{"compound": "rhombohedral CaO4U", "system": "neutral oxygen vacancy defect", "method": "r²SCAN", "energy of a vacancy of the most electronegative element [eV]": 2.76, "change of the net moment by a vacancy [μB]": 2}
{"compound": "BeI14Pb6", "space_group": "R3", "method": "r2SCAN+rVV10", "remark": "without LO-TO splitting", "highest zone-center phonon frequency [cm-1]": 528}
{"compound": "Ru: the Ru(0001) surface with 1 B and 2 C added, structure e03b56", "method": "PBEsol", "energy from the start [eV]": -0.18}
{"compound": "LiO3P", "space_group": "Ama2", "method": "r2SCAN+rVV10", "computed least direct gap [eV]": 6.36}
{"compound": "LiCoN", "space_group": "Pmma", "method": "r2SCAN+rVV10", "largest atomic moment [μB]": 1.61, "magnetisation [T]": 0.00, "size of the spin polarisation at Fermi level [%]": 0.0, "lead of parallel spins over the best other order [meV per magnetic atom]": -226}
{"compound": "OsPtSi(210) surface", "space_group": "Pnma", "method": "r²SCAN", "work function [eV]": 4.96}
{"compound": "Pt/Co/Ru(0001), 200 °C", "method": "RPBE adsorption energies and vibrations in a desorption rate by detailed balance", "desorption temperature [K]": 182}
{"compound": "Sn knocked out of GaAs at −1.1% strain", "method": "GGA-PBEsol", "energy of the Frenkel pair [eV]": 5.16, "pair's relaxation volume [Å³]": -3.85}